| Crystal | Space group | Case | expt. | Method | Remark | Result |
|---|---|---|---|---|---|---|
| (11-20) WC-type TaC surface | - | thickness t = 9.1 Å | TaC (phase not stated): mean surface energy = 1.29 J/m² (1373 K) | PET-MAD-S 1.6 (machine-learned potential) | - | surface energy γ 2.8 J m⁻² |
| (110) NbAs2 surface | No. 139 | thickness t = 9.6 Å | - | DFT-PBEsol | - | DOS within ~0.2 eV of E_F 0.402 states/eV per atom |
| TiTa3C4 | No. 47 | Hf_Ta center (site 2 of 2), 1 in every 12 substituted | - | PET-OMat-S (machine-learned potential) | - | substitutional energy -0.8 eV |
| PdNiSi2 | No. 11 | As_Si center (6-fold site), 1 in every 16 substituted | - | DFT-PBE | - | DOS within ~0.4 eV of E_F 0.339 states/eV per atom |
| (100) Mg2SnSiN4 surface | No. 82 | thickness t = 4.7 Å | - | DFT (LDA) | - | E_vac − E_VBM 4.6 eV |
| (11-20) GaAl2Sb3 surface | No. 156 | thickness t = 4.3 Å | - | r²SCAN+rVV10 | doubtful: it includes the strain energy of another functional's geometry | surface energy γ 0.6 J m⁻² |
| TaMoCN | No. 156 | Bi_Ta center (next to 6 C), 1 in every 8 substituted | - | DFT-PBE | - | DOS within ~0.4 eV of E_F 0.323 states/eV per atom |
| (100) WGeSi surface | No. 129 | thickness t = 11.4 Å | - | DFT-PBEsol | - | DOS within ~0.2 eV of E_F 0.526 states/eV per atom |